Calculated properties

Crystal  Space group  System  Functional  Remark  Result
amorphous multicomponent oxide with In, Ga and Zn cations in a mole ratio of 5:1:3  -  In atom (with a share of the trapped electrons; neighbours O at 2.15, 2.26, 2.29, 2.38 and 2.65 Å; nearest metal In at 3.04 Å; 4.92 Å from the defect) at an O vacancy holding one H (charge -1; as H on metal; the missing O was bonded to 3 In and 1 Zn; nearest metals In at 1.7 Å, Zn at 2.1 Å, In at 2.5 Å, In at 2.6 Å and In at 3.4 Å)  r²SCAN  not checked against measurements; a learned potential made the glass; it may ionize in a larger cell; metals trap two of the electrons, and in HSE06 such forms are almost never as stable as charge +1; without the cell's charged background, about 0.2 eV higher per unit of positive charge; with the core hole its sign may differ  initial-state In 1s binding-energy shift (relative to its element's mean in the defect-free film) 0.50 eV; initial-state In 1s binding-energy shift (relative to the same atom without the defect) 0.24 eV
loss of one I atom from adsorbed SiHI<sub>2</sub> to the surface, forming SiHI* and I*, on Si-terminated WSi<sub>2</sub>(112) in the tetragonal phase  -  -  rev-vdW-DF2  this method missed its lab check; the path may rise further; only an estimate, as no saddle converged  activation barrier from the adsorbed reactant 0.36 eV
CuAu-I ordered InGaAs2  P-4m2  Ga on As's site, net spin 0 μB at charge 0 and 1 μB at charge -1  r²SCAN  one charge would lose its carrier to a band; such energies were too low in their lab check  vertical photoionization energy (electron release from charge -1) 0.06 eV; vertical emission energy if radiative (hole capture at charge -1) 0.24 eV
V_O defect in the interface region of a-HfO<sub>2</sub> on a-InGaZnO<sub>4</sub>  -  6.7 Å into the amorphous InGaZnO4 from interface 2, total charge 0, reaction: the O vacancy + H2 → 2 H on its cations  r²SCAN  one path at one site in one model; may include a change elsewhere in the stack; the reactants have a lower arrangement; not checked against measurements  forward barrier 0.75 eV